{"formula": "Zr5Sn3O", "sg": "P63/mcm", "xc": "r2SCAN meta-GGA", "density of states at the Fermi energy including spin-orbit interaction [per eV per atom]": 0.55}